First-principles data

formula & symmetry & functional & softest optical mode frequency at q = 0 (negative if unstable) [cm^-1] \\
\hline
monoclinic Y$_8$FeGa$_2$ & No. 12 & MACE-MPA-0 (machine-learned potential) & 27.71 \\
cubic NaPbIrH$_6$ & No. 216 & GGA-PBEsol & 66.50 \\
cubic NbCoCuIn & No. 216 & GGA-PBEsol & 141.9 \\
V2CoNi2Si4 & I4mm & MACE-MPA-0 (machine-learned potential) & 78.83 \\
trigonal Hf$_2$Ni$_4$ZnGa & No. 164 & GGA-PBEsol & 92.51 \\
trigonal TaWMo$_2$C$_4$ & No. 156 & GGA-PBEsol & 117.4 \\
orthorhombic ScGeSe$_3$ & No. 36 & rVV10 & 28.97 \\
Ti3Rh4Au & R-3m & PET-OMAD-S (machine-learned potential) & 83.45 \\
VGa2Al8 & P-1 & GGA-PBEsol & 90.22 \\
rhombohedral ZnAl$_4$As$_4$Se & No. 160 & GGA-PBEsol & 44.86 \\
orthorhombic LaPdGa$_2$Si & No. 44 & GGA-PBEsol & 48.73 \\
orthorhombic Nb$_2$Pt$_3$ & No. 71 & PET-MAD-S 1.6 (machine-learned potential) & 78.70 \\
tetragonal MgSc$_4$Al$_5$ & No. 123 & GGA-PBEsol & 84.92 \\
hexagonal ZrCoC & No. 189 & SevenNet-0 (machine-learned potential) & 90.13 \\
monoclinic Hf$_2$ZrTaS$_8$ & No. 12 & rVV10 & 57.49 \\
Ta4CoAl & P4/mcc & GGA-PBEsol & 61.10 \\